Calculated properties

The reaction Hf(NMe2)4 → C8H23HfN4* + H* (by C-H scission; Hf(NMe2)4 = tetrakis(dimethylamido)hafnium) at a full inhibitor layer of CF3COOH (bound by CF3COOH → C2O2F3* + ½ H2; 6.3 per nm²) on bare Ru(0001) (1.57 nm² cell) was studied in optB88-vdW//r2SCAN+rVV10 (remark: not checked against measurements; a higher saddle may lie on the way; other bonds change too; the inhibitors move aside, over an unknown barrier), where its ΔETS (vs. separated reactants) equals 2.36 eV and its transition-state energy difference between the inhibited and uninhibited surfaces (inhibited − uninhibited, each at its best site) equals 5.08 eV.
Within PBEsol ΔSCF on r2SCAN+rVV10 geometries, a surface Al atom (bonded to 6 Ni and 4 Al, and to O of the adsorbate; 0.1 Å above the adsorbate-free surface's top heavy atom) beside intact adsorbed H2O on bare NiAl(110) (coverage 1.08 per nm²) (remark: its lab check passed, but had no case like this) is found to have an Al 2p3/2 BE shift from the substrate signal of 0.42 eV.
The reaction Si3H8(g) + H* → SiH3* + Si2H6(g) (exchange with a surface group; the molecule's Si atom gives one of its own H atoms to the leaving group, and takes the surface's) at a surface Si atom on H-terminated Si(110) (1.25 nm² cell) was studied in transition-state theory on rev-vdW-DF2//r2SCAN+rVV10 (remark: not checked against measurements), where its log10 of the gas-surface reaction rate in s⁻¹ per free site at a reactant gas pressure of 1 Torr and 400 °C equals -9.0, its log10 of the gas-surface reaction rate in s⁻¹ per free site at a reactant gas pressure of 1 Torr and 600 °C equals -6.6, its log10 of the gas-surface reaction rate in s⁻¹ per free site at a reactant gas pressure of 1 Torr and 800 °C equals -5.1, its log10 of the gas-surface reaction rate in s⁻¹ per free site at a reactant gas pressure of 1 Torr and 1000 °C equals -4.0, its log10 of the rate coefficient in s⁻¹ for crossing the barrier out of the adsorbed state at 400 °C equals 0.0 and its log10 of the rate coefficient in s⁻¹ for crossing the barrier out of the adsorbed state at 600 °C equals 2.8.
Within RPBE//rev-vdW-DF2, the reaction Co(iPr-amd)2* → Co(CH3CH(CH3)NC(CH2)NCH(CH3)CH3)(iPr-amd)* + H* on Si-terminated CoSi2(111) precovered with 5.4 Cl per nm² (1.49 nm² cell, iPr-amd: N,N'-diisopropylacetamidinate) (remark: may be bound too weakly, as this method favours another spin) is found to have an apparent activation barrier, referenced to the gas-phase reactant of 1.58 eV.
the (100) surface of antipolar orthorhombic (Pbca) HfO2 (long axis a, with water at a chemical potential of -1.5 eV from a free molecule's energy at 0 K, lowest termination found) was studied in r2SCAN+rVV10 (remark: not checked against measurements), where its water coverage equals 7.6 H2O per nm².
Within r2SCAN+rVV10, rutile TiO2–ZrO2 with (001) superlattice ordering (3 and 3 cation planes in turn, stress-free, space group Amm2) (remark: not checked against measurements) is found to have an O character of the VBM of 0.99, a Ti contribution to the conduction band minimum of 0.88, a Zr contribution to the conduction band minimum of 0.07 and an O contribution to the conduction band minimum of 0.05.
the gas-phase abstraction SnCl2 + H → SnCl + HCl was studied in PBE0-D3(BJ)//ωB97X-D3(BJ) (remark: the same calculation in ωB97M-V missed its lab check on activation energies), where its enthalpy of the doublet transition state relative to the separated reactants at 298 K equals -20.7 kJ mol⁻¹.
Ni migration by the vacancy mechanism in TiC in Fm-3m (on C's site, paired with a vacancy of C) was studied in PBEsol on r2SCAN geometries (remark: the same calculation in r2SCAN missed its lab check), where its Q at fixed vacancy concentration equals 2.08 eV.
An O atom (bonded to 2 In and 1 Zn; 3.54 Å from the defect) at interstitial H (charge -1; as a hydroxyl; nearest metals Ga at 2.4 Å, Zn at 2.4 Å, Ga at 2.6 Å, In at 2.8 Å and Zn at 2.9 Å) in amorphous indium gallium zinc oxide with an atomic ratio of In:Ga:Zn = 2:2:1 was studied in HSE06 on r2SCAN geometries (remark: such values missed their lab check; a learned potential made the glass; it may ionize in a larger cell; metals trap two of the electrons, and in HSE06 such forms are almost never as stable as charge +1), where its nuclear quadrupole coupling constant C_Q of ¹⁷O equals 4.64 MHz.
The reaction Ru(PhEt)(Et-chd·H)* + H2 → RuH(PhEt)(Et-chd·H)* + H* (with that H on an atom that held the fragment) on amorphous Al2O3 with 7.2 OH per nm², carrying the product of O-H* + Ru(PhEt)(Et-chd) → O-Ru(PhEt)(Et-chd·H)* (1.11 nm² cell) was studied in ωB97M-V//r2SCAN+rVV10 (remark: not checked against measurements; a lower path may exist; one patch of a glass that a learned potential made; the adsorbed and transition states count from slightly different forms of the surface; the reference surface relaxed to a lower form; the slab has a lower form; the surface rearranged as it relaxed), where its surface reaction barrier starting from the adsorbed state equals 0.85 eV.
An O atom (bonded to 1 In, 2 Ga and 1 Zn at 1.96 to 2.19 Å) in amorphous In-Ga-Zn oxide (In:Ga:Zn = 1:3:2) (defect-free, quenched sample 5) was studied in r2SCAN with semicore states (remark: such values missed their lab check; a learned potential made the glass), where its nuclear quadrupole coupling constant C_Q of ¹⁷O equals -1.53 MHz.
An O atom (bonded to 3 In and 1 Ga; 3.68 Å from the defect) at an O vacancy (charge +2; the missing O was bonded to 2 In and 1 Ga; nearest metals In at 2.0 Å, In at 2.2 Å, Ga at 2.3 Å, In at 3.6 Å and Zn at 3.8 Å) in amorphous indium gallium zinc oxide with an atomic ratio of In:Ga:Zn = 10:1:1 was studied in r²SCAN (remark: such values missed their lab check; a learned potential made the glass; includes a lasting rearrangement of the glass), where its nuclear quadrupole coupling constant C_Q of ¹⁷O equals 2.30 MHz and its ηQ equals 0.53.
The reaction N-SiH2I* + NH3 → N-SiH2(NH2)* + HI (co-reactant's ligand exchange; following N-H* + SiH2I2 → N-SiH2I* + HI; the grafted Si is bonded to one NH of the surface) on β-Si3N4(0001) with 6.0 NH2 and 6.0 NH per nm² (1.50 nm² cell) was studied in HSE06-D3(BJ)//r2SCAN+rVV10 (remark: not checked against measurements), where its precursor-state adsorption energy before reaction (negative = bound) equals -0.34 eV, its reaction energy from separated reactants to separated products equals 0.61 eV, its reaction energy ΔE, separated reactants → adsorbed products (before desorption) equals -0.60 eV and its desorption energy E_des (gaseous product) equals 1.21 eV.
Within rev-vdW-DF2, MoOCl4* → MoCl4* + O* on Mo(110) precovered with 10.7 H/nm² (1.12 nm² cell) (remark: this method missed its lab check on clean surfaces' barriers; the layer rearranges into a higher form than its reference, and a lower one may exist; no saddle, as the path falls straight to the products) is found to have an energy of the highest point on the proposed path relative to the gas-phase reactant of -4.26 eV.
Within PBE0-D3(BJ)//ωB97X-D3(BJ), the gas-phase dissociative ionization e⁻ + BMe2(OSiMe3) → BMe2⁺ + OSiMe3 + 2 e⁻ (remark: not checked against measurements) is found to have a 0 K thermochemical limit for the reaction of 12.28 eV.
polar orthorhombic (Pca21) Hf0.75Zr0.25O2 with Sr on 6.25% of the cation sites and compensating vacancies on 3.12% of the O sites (stress-free, one quasi-random Hf23Zr7Sr2O62 cell) was studied in PBEsol (remark: not checked against measurements), where its average ion-clamped dielectric constant ε∞ equals 5.10.